Compound & Theory & Remark & Result \\
\hline
single Pb atom adsorbed on Ru(0001) & transition-state theory on RPBE with r2SCAN+rVV10's prefactor & the same calculation in r2SCAN+rVV10 missed its lab check on barriers; only a scale, as the barrier is under 3 kT & surface-diffusion hop rate per path, lowest-barrier direction, 25 °C 2e+11 s⁻¹; surface-diffusion hop rate per path, lowest-barrier direction, 100 °C 2.6e+11 s⁻¹; surface-diffusion hop rate per path, lowest-barrier direction, 250 °C 3.6e+11 s⁻¹; surface-diffusion hop rate per path, lowest-barrier direction, 400 °C 4.2e+11 s⁻¹ \\
single P atom adsorbed on Al(111) & transition-state theory on r2SCAN+rVV10 & this method missed its lab check on barriers & surface-diffusion hop rate per path, lowest-barrier direction, 25 °C 2.4e+06 s⁻¹; surface-diffusion hop rate per path, lowest-barrier direction, 100 °C 4.7e+07 s⁻¹; surface-diffusion hop rate per path, lowest-barrier direction, 250 °C 1.4e+09 s⁻¹; surface-diffusion hop rate per path, lowest-barrier direction, 400 °C 8.8e+09 s⁻¹ \\
single Fe atom adsorbed on Au(111) & transition-state theory on r2SCAN+rVV10 & this method missed its lab check on barriers & surface-diffusion hop rate per path, lowest-barrier direction, 25 °C 2.9e+10 s⁻¹; surface-diffusion hop rate per path, lowest-barrier direction, 100 °C 7.4e+10 s⁻¹ \\